SiH3N(CH3)2 on the Ni-terminated (100) surface of δ-Ni2Si (axes b < a < c) bearing 5.7 Cl atoms per nm² (supercell area of 1.05 nm²) was studied in rev-vdW-DF2 (remark: the layer rearranges into a higher form than its reference, and a lower one may exist; it may split as it lands), where its net Bader charge on the adsorbate equals 0.25 e, its work function change on adsorption equals -0.64 eV and its highest harmonic wavenumber of the adsorbate equals 3024 cm-1.

Within rev-vdW-DF2, SiCl2SiCl3* on Si-terminated tetragonal WSi2(112) with N* preadsorbed at 4.8 nm⁻² (supercell area of 1.24 nm²) (remark: the surface itself rearranges; the layer rearranges into a lower form than its reference) is found to have a net Bader charge on the adsorbate of -0.23 e, a work function change on adsorption of 0.40 eV and a highest harmonic wavenumber of the adsorbate of 571 cm-1.

H2O2 adsorbed on hydroxylated monoclinic HfO2(001), with 7.6 bridging OH per nm² (coverage 0.95 per nm², intact) was studied in r²SCAN+rVV10, where its net Bader charge on the adsorbate equals -0.01 e and its vacuum level shift on adsorption equals -0.17 eV.

CH adsorbed on Co/Si-terminated CoSi(100) precovered with 15.4 Si per nm² (1.17 nm² cell) was studied in rev-vdW-DF2, where its net Bader charge on the adsorbate equals -1.88 e, its work function change on adsorption equals -0.20 eV and its highest harmonic wavenumber of the adsorbate equals 2989 cm-1.

Within rev-vdW-DF2, Al(CH3)2 adsorbed on Al-terminated γ-TiAl(110) precovered with 17.5 Al per nm² (1.37 nm² cell) (remark: an adsorbed state may be short-lived) is found to have a net Bader charge on the adsorbate of 0.27 e, a work function change on adsorption of 0.05 eV and a highest harmonic wavenumber of the adsorbate of 3000 cm-1.

Within rev-vdW-DF2, CH3C(CH)NC(CH2)NC(CH2)CH2 adsorbed on Al/Cu-terminated η2-CuAl(001) (axes b < c < a) is found to have a net Bader charge on the adsorbate of -2.57 e, a work function change on adsorption (one adsorbate per 1.48 nm²) of -0.31 eV and a highest harmonic wavenumber of the adsorbate of 3164 cm-1.

CH3 adsorbed on the (321) face of molybdenum already covered with 2.4 cyclopentadienyl ligands per square nanometer (supercell area of 1.67 nm²) was studied in rev-vdW-DF2 (remark: the layer has a lower arrangement that the search missed), where its net Bader charge on the adsorbate equals -0.49 e, its work function change on adsorption equals 0.00 eV and its highest harmonic wavenumber of the adsorbate equals 2973 cm-1.

Ni(CH3C(CH2)CH3) adsorbed on Al-terminated NiAl(100) was studied in rev-vdW-DF2, where its net Bader charge on the adsorbate equals -1.88 e, its work function change on adsorption (one adsorbate per 1.0 nm²) equals -0.22 eV and its highest harmonic wavenumber of the adsorbate equals 3015 cm-1.

CH3CHCHCH2 adsorbed on Ir(100) was studied in rev-vdW-DF2, where its net Bader charge on the adsorbate equals 0.00 e, its work function change on adsorption (one adsorbate per 1.19 nm²) equals -0.79 eV and its highest harmonic wavenumber of the adsorbate equals 3059 cm-1.

Within r²SCAN+rVV10, CF4 on clean Pd(111) (intact molecule, surface coverage 0.95 nm^-2) is found to have a net Bader charge on the adsorbate of -0.04 e and a work function change on adsorption of -0.16 eV.

RuCp2 adsorbed on GaN(0001), with H on three in four of the top Ga atoms (intact molecule, surface coverage 0.95 nm^-2) was studied in r²SCAN+rVV10 (remark: the slab has an unscreened polarization field; a bond of the surface opens), where its net Bader charge on the adsorbate equals 0.13 e and its vacuum level shift on adsorption equals -1.55 eV.

Si3H8 adsorbed on Br-precovered (7.4 nm⁻²) Si-terminated Mo3Si(110) (supercell area of 1.35 nm²) was studied in rev-vdW-DF2 (remark: it may split as it lands), where its net Bader charge on the adsorbate equals 0.00 e, its work function change on adsorption equals -0.01 eV and its highest harmonic wavenumber of the adsorbate equals 2157 cm-1.

Within rev-vdW-DF2, H* on Ru(10-15) with 5.9 pre-adsorbed CO* per nm² (supercell area of 1.69 nm²) is found to have a net Bader charge on the adsorbate of -0.23 e, a work function change on adsorption of -0.11 eV and a highest harmonic wavenumber of the adsorbate of 1124 cm-1.

Sn(NMe2)4 adsorbed on fluorinated anatase TiO2(101), with 5.2 terminal F and 5.2 bridging F per nm² (intact molecule, surface coverage 0.86 nm^-2) was studied in r²SCAN+rVV10 (remark: the gap nearly closes, so it's sensitive to the cell and method; at best metastable, as a reacted form is lower in r2SCAN+rVV10), where its net Bader charge on the adsorbate equals 0.87 e, its vacuum level shift on adsorption equals -2.16 eV and its magnitude of the adsorbate's Hirshfeld spin moment equals 0.84 μB.

Hf(N(CH3)2)2CpN adsorbed on Hf/N-terminated HfN(100) was studied in rev-vdW-DF2, where its net Bader charge on the adsorbate equals -1.33 e, its work function change on adsorption (one adsorbate per 1.54 nm²) equals 0.38 eV and its highest harmonic wavenumber of the adsorbate equals 3169 cm-1.

Within r²SCAN+rVV10, SiMe2(NMe2)2 adsorbed on 4H-SiC(0001), with one H on each top Si atom (intact molecule, surface coverage 1.02 nm^-2) is found to have a net Bader charge on the adsorbate of -0.01 e and a vacuum level shift on adsorption of -0.14 eV.